When orthorhombic Ag2SeO4 (001) with a rhombohedral Ba3As2O8 (0001) overlayer is calculated with r2SCAN+rVV10, the ideal work of separation (W_sep) is 0.55 J/m^2, the closest atomic contact across the interface is 2.32 Å and the interface dipole (ID) is -2.17 eV.
We ran HSE06 with spin–orbit coupling on the InGaSb (In content 81.25%)/In0.9375Al0.0625As0.25Sb0.75 interface, pseudomorphic on In0.8125Ga0.1875Sb(001) (remark: a layer has next to no gap) and found that its band offset CBM(In0.9375Al0.0625As0.25Sb0.75) − CBM(In0.8125Ga0.1875Sb) is -0.164 eV, its band offset VBM(In0.8125Ga0.1875Sb) − VBM(In0.9375Al0.0625As0.25Sb0.75) is 0.085 eV, its calculated energy gap of In0.8125Ga0.1875Sb is 0.087 eV and its calculated energy gap of In0.9375Al0.0625As0.25Sb0.75 is 0.007 eV.
When I4/mmm Y2BiO2(001) on Fm-3m Ir(100) is calculated with r2SCAN+rVV10, the ideal work of separation (W_sep) is 4.21 J/m^2, the closest atomic contact across the interface is 3.17 Å and the V_CPD is -1.62 eV.
When Os on ZnO(0001) is calculated with r2SCAN meta-GGA, the interface energy E_int is 3.05 J/m^2.
When RuAl(110) on YF3(001) (β-YF3 structure) is calculated with r2SCAN+rVV10, the metal–substrate distance is 1.97 Å.
When an Au3Cu contact to AlGaN2 (0001) is calculated with r2SCAN with HSE06 band edges (remark: this method failed its lab check), the Schottky barrier to the conduction band is 1.66 eV and the Schottky barrier to the valence band is 2.52 eV.
We ran r2SCAN+rVV10 on trigonal Si3N4 (10-10) with a monoclinic Pt3Si (10-1) overlayer and found that its closest atomic contact across the interface is 1.73 Å and its interface dipole (ID) is 0.31 eV.
When the AlGaN (Al content 68.75%)/AlN interface, pseudomorphic on Al0.5Ga0.5N(0001) is calculated with HSE06 with spin–orbit coupling, the band offset CBM(AlN) − CBM(Al0.6875Ga0.3125N) is 0.550 eV, the calculated energy gap of Al0.6875Ga0.3125N is 4.690 eV and the calculated energy gap of AlN is 5.356 eV.
When cubic VFeSb (110) with a cubic Ti3AlN (110) overlayer is calculated with r2SCAN+rVV10 (remark: this method failed a lab check: work of separation), the ideal work of separation (W_sep) is 4.12 J/m^2.
We ran r2SCAN+rVV10 on I41/amd Sn(100) on Fm-3m Li2O(111) and found that its closest atomic contact across the interface is 3.20 Å and its interface dipole (ID) is 1.36 eV.
When chlorine interstitial at the Er3Si5(11-21)/Si(001) interface (1.69×10¹⁴ atoms/cm²) is calculated with HSE06 hybrid DFT (remark: another sort of site lies lower; a nearly equal site gives another shift; a lone dopant may differ; an idealized interface; the same calculation in r2SCAN failed its lab check), the E(impurity at interface) − E(impurity in bulk Si) is -3.89 eV, the energy of segregation to the interface from within Er3Si5 is -2.20 eV and the impurity energy in bulk Er3Si5 relative to bulk silicon is -1.69 eV.
When an Ir3Ag/SiO2 gate stack is calculated with r2SCAN with HSE06 band edges (remark: a learned potential made the glass; doubtful), the Schottky barrier to the valence band is 5.052 eV.
We ran r2SCAN with HSE06 band edges on a Zr2Pd contact to AlAs (110) (remark: this method failed its lab check) and found that its Schottky barrier to the conduction band is 0.53 eV and its Schottky barrier to the valence band is 1.46 eV.
When P63/m Ba4Ta2O9(10-10) on F-43m BeS(110) is calculated with r2SCAN+rVV10, the ideal work of separation (W_sep) is 0.16 J/m^2, the closest atomic contact across the interface is 3.07 Å and the interface dipole (ID) is -0.15 eV.
We ran r2SCAN+rVV10 with HSE06 band edges on Cmc21 Mg2PN3(100) on I-42d CuAlTe2(110) and found that its band offset VBM(Mg2PN3) − VBM(CuAlTe2) is -0.76 eV and its band offset CBM(Mg2PN3) − CBM(CuAlTe2) is 2.28 eV.
When SnSe2 on GeI2 is calculated with r2SCAN+rVV10 with HSE06 band edges, the band offset CBM(SnSe2) − CBM(GeI2) is -1.423 eV.
When amorphous SiO2/largely crystalline HfO2 with an oxide layer of 75% Al and 25% Sc is calculated with r2SCAN meta-GGA (remark: a learned potential made the glass), the ΔV_th is 0.098 V, the thickness added by the inserted layer is 1.987 Å and the energy per cation relative to the crystalline oxide is 0.401 eV.
We ran r2SCAN meta-GGA on a TaSi2 contact to CdS (10-10) and found that its interface energy E_int is 1.67 J/m^2.
We ran r2SCAN+rVV10 on Au(001) on LiNbO3(11−20) (lithium niobate structure) (remark: this method failed a lab check: a work of adhesion's change between two substrates) and found that its separation work is 0.68 J/m^2, its min(W_sep, 2γ_metal) is 0.68 J/m^2 and its contact angle θ is 121 degrees.
We ran r2SCAN meta-GGA on Si→Al substitution at the TiSi(001)/Si(111) junction interface (1.95×10¹⁴ atoms/cm²) (remark: a nearly equal site gives another shift; an idealized interface; this method failed its lab check) and found that its n-SBH shift relative to the undoped interface is 0.39 eV.
We ran r2SCAN+rVV10 on monoclinic CaGa4O7 (100) with a tetragonal MnGa (101) overlayer (remark: this method failed a lab check: work of separation) and found that its ideal work of separation (W_sep) is 1.68 J/m^2.
When cubic PbF2 (111) with an orthorhombic Ag2GeS3 (100) overlayer is calculated with r2SCAN+rVV10, the ideal work of separation (W_sep) is 0.30 J/m^2, the closest atomic contact across the interface is 2.66 Å and the interface dipole (ID) is 0.29 eV.
When a tetragonal Pd4S (100) contact to orthorhombic Ba3GeO (010) is calculated with r2SCAN+rVV10 with HSE06 band edges (remark: this method failed a lab check: a barrier's change between two metals on one substrate), the Schottky barrier to the conduction band is 0.68 eV and the Schottky barrier to the valence band is -0.10 eV.
We ran HSE06 with r2SCAN's spin-orbit shift on a bilayer with WSi2N4 on top of SnS2 and found that its calculated energy gap of SnS2 is 2.457 eV and its calculated energy gap of WSi2N4 is 2.730 eV.